Computed values

Task: estimate the spin-polarized r²SCAN+rVV10 on geometries relaxed without spin result for (001)-oriented polar orthorhombic ZrO$_2$ (space group Pca2_1) between short-circuited titanium-terminated TiN(111) electrodes (8 cation planes thick, rock-salt TiN strained to fit the film, abrupt single-domain model, polarization counted from cubic fluorite, with 1/2 O removed and 1/2 F added for each outermost cation at its top interface, polarized toward the top interface) (remark: not checked against measurements; includes any change in the interface's reconstruction).
Answer: energy change from the stoichiometric interface (relative to O2 and F2 at 0 K, uncorrected) 0.48 eV per O replaced

Task: estimate the PBEsol on HSE06 geometries result for the S$_{O}$-Sn$_{Si}$ associate in α-quartz SiO$_2$ (space group P3$_2$21) (charge +3, spin 1/2, about C1 symmetry, nucleus: Si with 4 O at 1.57 to 1.75 Å, 2.95 Å from the atom with the most spin).
Answer: spin density integrated over the atom's Voronoi cell 0.003 electrons

Task: estimate the DFT (r2SCAN) result for an O atom (bonded to 3 In and 1 Zn at 1.93 to 2.18 Å) in amorphous oxide of In and Zn in the atomic ratio 1:1 (defect-free quenched configuration #7) (remark: such values missed their lab check; a learned potential made the glass; the sign means little, as η is near 1).
Answer: ¹⁷O quadrupole coupling constant (C_Q) -1.79 MHz and electric-field-gradient (EFG) asymmetry η 0.93

Task: estimate the hybrid DFT (HSE06) result for the Au$_{Si}$-B$_{Si}$ associate in diamond cubic Si (space group Fd$\bar{3}$m) (M$_{tot}$ = 1 μ_B at q = +1, M$_{tot}$ = 2 μ_B at q = 0) (remark: the spin is unsure; such values missed their lab check).
Answer: relaxation energy in charge state +1, from the equilibrium geometry of charge state 0 0.09 eV, Huang–Rhys factor for lattice relaxation after the charge-state change 0 → +1, evaluated in charge state +1 4.4, effective mode energy in charge state +1, one-dimensional +1/0 configuration coordinate 20 meV, relaxation energy in charge state 0, from the equilibrium geometry of charge state +1 0.09 eV, Huang–Rhys factor for lattice relaxation after the charge-state change +1 → 0, evaluated in charge state 0 4.4 and effective mode energy in charge state 0, one-dimensional +1/0 configuration coordinate 20 meV

Q: What does RPBE on rescaled r²SCAN geometries give for an excess sulfur atom in a-Ru$_{50}$Ta$_{50}$ (in one cell, at the highest saddle of the easiest endless path, with nearby atoms Ru 2.30, Ta 2.32, Ta 2.34, Ta 2.41, Ru 2.64, Ta 2.66, Ta 2.89 Å away, without zero-point energy) (remark: not checked against measurements; for H in metallic glasses such barriers are mostly above the measured ones; a learned potential made the glass)?
A: The permeation activation energy (per atom, referenced to gas-phase triplet S$_2$) is 0.69 eV and the E$_a$,diff is 1.96 eV.

Task: estimate the r²SCAN+rVV10 result for the band of the bend of SH bonded to Ge (2 modes per cell) at the reacting site before the step S-H* + MoO2Cl2 → S-MoO2Cl* + HCl on Ge(100)-(2×1) with 0.5 ML SH and 0.5 ML H (one of each on every dimer, SH all on one side of the row) (cell area 1.3 nm²) (remark: not checked against measurements).
Answer: infrared intensity I$_⊥$ (per cell, field perpendicular to the surface plane) 2.0 km/mol

Task: estimate the B3LYP-D4/C-PCM result for the first transition state in the aqueous cleavage of the Si-N bond of SiF3-NHSiH3 (a cluster model of silicon nitride) by acid hydrolysis with H3O⁺ (1 further explicit water, etchant at 1 mol/L, associative path; at this point: Si-O forms).
Answer: Si-N bond distance (bond to the leaving group) 1.756 Å, imaginary frequency (absolute value) 72 cm⁻¹, internuclear distance of the nascent Si–O bond 2.828 Å and angle between the forming bond and the leaving-group bond 68 deg

Q: What does DFT (r2SCAN) give for the recoil ejection of HfF from the surface of fluorinated monoclinic HfO$_2$($\bar{1}$11) surface with 18.3 F atoms per nm² (kick 25° from the outward normal at a random open azimuth to the group HfF as a whole, which has 3 Hf-O and 4 Hf-F bonds to the surface and whose Hf lies 1.78 Å below the highest atom, 1.31 nm² cell at 0 K) (remark: not checked against measurements)?
A: The frozen-geometry removal energy E$_{rem}$ of neutral HfF is 20.27 eV.

Task: estimate the ωB97M-V//ωB97X-D3(BJ) result for the product complex of the gas-phase protolysis Hf(N(CH3)2)3Cp + CH3OH → Hf(N(CH3)2)2(CH3O)Cp + HN(CH3)2 (singlet spin state) (remark: not checked against measurements).
Answer: ΔH_298 with respect to the isolated reactants -112.4 kJ/mol

Task: estimate the r²SCAN ΔSCF on r²SCAN+rVV10 geometries result for a Si atom (bonded to 4 O, and to O of the surface) of intact adsorbed Si(OEt)4 on clean MgO(100) surface (surface coverage 0.71 nm⁻²) (remark: not checked against measurements).
Answer: core-level Si 2p3/2 binding-energy shift (relative to Si bonded to 4 O in gaseous Si(OEt)4) -0.39 eV, initial-state part of the Si 2p3/2 shift (relative to Si bonded to 4 O in gaseous Si(OEt)4) 0.78 eV and final-state (screening) part of the Si 2p3/2 shift (relative to Si bonded to 4 O in gaseous Si(OEt)4) -1.17 eV

Task: estimate the rev-vdW-DF2//r²SCAN+rVV10 result for the reaction Zn(CH3)2(g) → ZnCH3* + CH3* (dissociative adsorption; ZnCH3 goes to the Sb atom and CH3 to the Ga atom) at two bonded surface atoms (bare Ga and bare Sb) on clean GaSb (110) facet (1.58 nm² surface cell) (remark: not checked against measurements).
Answer: adsorption energy of the reactant before it reacts (negative values mean binding) -0.49 eV and E$_{rxn}$ (product vs. separated reactants) -0.93 eV

Q: What does HISS give for one N atom replacing one O atom in amorphous In-Ga-Zn oxide (In:Ga:Zn atomic ratio 5:1:3) (at the oxygen site bound to zinc at 1.91 and 1.99 Å and to indium at 2.25 Å before defect formation) (remark: a learned potential made the glass; not checked against measurements, and a related check on crystals missed; a single hole may be bound too weakly; one site in one model)?
A: The effective U parameter (correlation energy) is -0.73 eV.

Task: estimate the optB88-vdW//rev-vdW-DF2 result for the reaction Ni(EtCp)2(g) + H2(g) + 2 SiH4(g) → NiSi2(s) + 7 C2H4(g) (remark: this method missed its lab check, putting depositions too far uphill).
Answer: reaction energy without zero-point or thermal corrections 0.04 eV, Gibbs free energy of reaction at 200 °C and 1 bar partial pressure of each gas -2.07 eV, Gibbs free energy of reaction at 300 °C and 1 bar partial pressure of each gas -2.59 eV and Gibbs free energy of reaction at 400 °C and 1 bar partial pressure of each gas -3.10 eV

Q: What does r²SCAN+rVV10 give for the band of the Ga-O stretch of O bonded to Ga and Si (mixed with the antisymmetric Si-Cl stretch of Cl bonded to Si; the lower in wavenumber of 2 such; one mode per cell) at the reacting site after the step O-H* + O-Si(SiCl3)Cl2* → (O)2Si(SiCl3)Cl* + HCl (earlier: Si2Cl6 binds at O-H and loses Cl as HCl; SiCl3 = trichlorosilyl) on a-InGaZnO$_4$ (6.9 OH/nm²) (cell area 1.2 nm²) (remark: one small patch, and a learned potential made the glass; the product may have lower forms)?
A: The mean internuclear distance r of the bonds taking part in the stretch is 1.850 Å, the Cartesian spring constant between the bonded atoms along the internuclear axis is 12.5 eV/Å² and the weight of the assigned motion in the band is 58 %.

Task: estimate the TASK on r²SCAN geometries result for MgZnO$_2$, Pmc2₁ phase, with 12.5% of Zn replaced by W (2.6 × 10^21 cm^-3) (ordered (non-random) alloy, ordered array of neutral dopants, undoped-host r2SCAN cell, site point group Cs, SOC off) (remark: not checked against measurements; the host is distorted throughout the cell; another form is close in energy, and other methods may prefer it; the valence band edge is ill-defined).
Answer: theoretical average majority-spin W d-level energy in the gap above the valence-band edge 2.76 eV, theoretical lower edge of the majority-spin in-gap W d band relative to the VBM 2.65 eV, theoretical upper edge of the majority-spin W d in-gap level relative to the VBM 2.87 eV, electron filling of the spin-majority W d-derived gap level 100 % and W site-projected fraction of the majority-channel W d-like gap level 73 %

Task: estimate the G0W0@ωB97X-D3(BJ)//ωB97X-D3(BJ) result for gaseous TaCl(NMe2) (name: chloro(dimethylamido)tantalum) (remark: not checked against measurements; a ground state's spin is unsure; spin-contaminated).
Answer: binding energy of occupied level 7, counted from the highest, with levels of like energy grouped 13.0 eV, binding energy of occupied level 8, counted from the highest, with levels of like energy grouped 14.0 eV, binding energy of occupied level 9, counted from the highest, with levels of like energy grouped 14.7 eV, binding energy of occupied level 10, counted from the highest, with levels of like energy grouped 15.9 eV, binding energy of occupied level 11, counted from the highest, with levels of like energy grouped 16.3 eV and binding energy of occupied level 12, counted from the highest, with levels of like energy grouped 16.6 eV